Computed values

P on Si's site next to Ti on Hf's site in HfSiO4 (I41/amd) was studied in hybrid DFT (HSE06) (remark: P_Si–Ti_Hf(-5) may not be converged; some electrons of P_Si(-3) may be the host's own), where its E<sub>bind</sub> (energy cost of separating the pair) for P<sub>Si</sub>′′′ + Ti<sub>Hf</sub>′′ -> (P<sub>Si</sub>-Ti<sub>Hf</sub>)′′′′′ equals -0.78 eV.

Germanium-site vanadium in ordered Ge<sub>0.5</sub>Si<sub>0.5</sub>O<sub>2</sub> (#152) was studied in r2SCAN with HSE06 band edges, where its spectral width of the emission at T = 300 K (h⁺ capture, initial q = 0) equals 0.82 eV.

Within r2SCAN+rVV10, the (10-1) surface of C7H14AgF3O3S4Si (P21) (ending in F over 2 H (out of H4F), half a plane of H2C4O2, O, H2F (out of H4F), SF, S, C and 2 H, from the bulk band edges) is found to have an electron affinity of 2.07 eV.

Within PBE0, Al on Zr's site next to La on Hf's site in HfZrO4 (Pc) (an ordered alloy) (remark: the host may rearrange around Al_Zr–La_Hf(0)) is found to have a (0/−2) level relative to the valence band maximum of 1.91 eV.

N<sub>i</sub> in Y<sub>2</sub>ScN<sub>3</sub> (#164) was studied in r2SCAN with HSE06 band edges, where its ZPL position for electron capture by a center of charge +2 equals 0.60 eV and its relaxation energy E<sub>rel</sub> (electron capture, initial charge +2) equals 0.38 eV.

Within r2SCAN+U, the (1 2 1) facet of perovskite scandium chromite (O termination above 2 O, O, O, Sc and Sc) is found to have a position of filled surface states above the valence band edge of 0.56 eV, a bulk CBM minus lowest unoccupied surface-state energy of 0.38 eV and an azimuthally averaged tensile surface stress of 1.5 N/m.

V<sub>Sb</sub> in RhSbAs (#14) (growth conditions most conducive to defect formation) was studied in r2SCAN with HSE06 band edges, where its defect formation energy at the valence band maximum (q = 0) equals 2.77 eV, its defect formation energy at the valence band maximum (q = -1) equals 3.19 eV and its defect formation energy at the valence band maximum (q = -3) equals 4.50 eV.

Within DFT (r2SCAN), the (0 0 1) facet of Zn<sub>4</sub>BeS<sub>5</sub> (#119) (a half layer of Be termination above S, from the bulk band edges) is found to have an ionisation energy of 6.09 eV.

The (10-10) facet of Ti<sub>2</sub>PdC (#194) (Pd (out of Ti<sub>2</sub>Pd) termination above 2 Ti (out of Ti<sub>2</sub>Pd) and 2 C) was studied in DFT (r2SCAN), where its azimuthally averaged tensile surface stress equals 1.7 N/m.

Within DFT (r2SCAN), the (1 0 0) facet of LaRh<sub>2</sub>SnGe (#129) (LaRh<sub>2</sub>SnGe termination above LaRh<sub>2</sub>SnGe) is found to have a surface energy σ of 1.05 J/m².

Sc<sub>Al</sub> in ordered Sc<sub>0.125</sub>Al<sub>0.875</sub>N (#8) (2a site, fractional coordinates 0.09, 0, 0.67, growth limit where the defect forms most readily) was studied in r2SCAN with HSE06 band edges, where its defect formation energy at the valence band maximum (q = 0) equals 0.99 eV, its defect formation energy at the valence band maximum (q = -1) equals 6.42 eV and its defect formation energy at the valence band maximum (q = -2) equals 12.17 eV.

Neutral V<sub>C</sub> in Hf<sub>3</sub>Al<sub>3</sub>C<sub>5</sub> (#194) (Wyckoff position 4e at (0, 0, 0.15), C-rich limit) was studied in DFT (r2SCAN), where its formation energy equals 2.52 eV.